* IrZn8Ga2 [C2/m]: r2SCAN states at the Fermi level 0.26 per eV per atom
* Co2Ni2Pt [C2/m]: r2SCAN states at the Fermi level 0.95 per eV per atom
* CaRuAs₂ [P4/nmm, #129]: r2SCAN states at the Fermi level 0.37 per eV per atom
* Sr₂CuAu [P2₁/m, #11]: r2SCAN states at the Fermi level 0.57 per eV per atom
* ZrV2Ru5B2 [P4/mbm]: r2SCAN states at the Fermi level 0.25 per eV per atom
* Sc₆BiSb₂Te₃ [C2/m, #12]: r2SCAN+rVV10 states at the Fermi level 0.52 per eV per atom
* Ca₃LaPd₈ [R3m, #160]: r2SCAN states at the Fermi level 0.62 per eV per atom
* YAuIn₂ [Cmcm, #63]: r2SCAN states at the Fermi level 0.40 per eV per atom